DFT results

With r²SCAN, we obtain for zirconium diffusion along the Σ5 (310)[001] symmetric tilt grain boundary in fcc copper (remark: this method missed its lab check) an energy of the substitutional Zr above the most stable state of Zr there of 0.00 eV, an energy of the pair of substitutional Zr and a vacancy on Cu sites above the most stable state of Zr there of 0.49 eV and an energy of the Zr interstitial or interstitialcy above the most stable state of Zr there of 0.24 eV. With r²SCAN, we obtain for zirconium diffusion along the CSL heterointerface of Cu(111) and Ti(0001) (heterointerface cell of 4:3 surface cells at 30°, Ti lattice strained to fit by -0.6% and -0.6%) (remark: this method missed its lab check; an idealized interface) an energy of the substitutional Zr above the most stable state of Zr there of 0.00 eV, an energy of the pair of substitutional Zr and a vacancy on Cu sites above the most stable state of Zr there of 0.25 eV and an energy of the Zr interstitial or interstitialcy above the most stable state of Zr there of 0.72 eV.